Computed values

In2AsAlN4 in I-42m was studied in PBE, where its ΔE_f equals 0.04 eV/atom. Within PBEsol, lithium gallate in No. 123 is found to have a ΔE_f of -1.94 eV/atom. Within PBEsol, Al₅Co₂MnPtNi in No. 6 is found to have a ΔE_f of -0.59 eV/atom. Within PBE+U, Cs₃FeNi₂F₉ in No. 194 is found to have a ΔE_f of -2.67 eV/atom. cubic perovskite PbMoO3 in Pm-3m was studied in PBE, where its ΔE_f equals -1.53 eV/atom. LuSbV₂O₈ in No. 119 was studied in PBE+U, where its ΔE_f equals -2.63 eV/atom. Within PET-OMat-S (machine-learned potential), ScInGaN₃ in No. 12 is found to have a ΔE_f of -0.52 eV/atom. FePdB in No. 46 was studied in MACE-MPA-0 (machine-learned potential), where its ΔE_f equals -0.07 eV/atom. Within r2SCAN, ordered CdSe₀.₅Te₀.₅ in No. 21 (C222 order) is found to have a ΔE_f of -0.65 eV/atom. Within PBEsol, LuNi₂Si₂ in No. 139 is found to have a ΔE_f of -0.89 eV/atom. NbWS3Se in P3m1 was studied in r2SCAN+rVV10 (remark: doubtful: it includes the strain energy of another functional's geometry), where its ΔE_f equals -1.02 eV/atom. In2Al2P3Sb in Amm2 (Ima2 order) was studied in PET-MAD-S 1.6+D3(BJ) (machine-learned potential), where its ΔE_f equals -0.38 eV/atom. ordered Zr₀.₅Ti₀.₅Si₀.₅Ge₀.₅ in No. 47 was studied in PET-MAD-S 1.6 (machine-learned potential), where its ΔE_f equals -0.51 eV/atom. Within PBE+U, Gd₃Pd₄As₄ in No. 47 is found to have a ΔE_f of -0.96 eV/atom. BaHfTi₂O₇ in No. 74 was studied in SevenNet-0 (machine-learned potential), where its ΔE_f equals -3.07 eV/atom. Within LAK, ordered Cd₀.₆₂₅Hg₀.₃₇₅S₀.₈₇₅Se₀.₁₂₅ in No. 160 (remark: doubtful: it includes the strain energy of another functional's geometry) is found to have a ΔE_f of -0.60 eV/atom.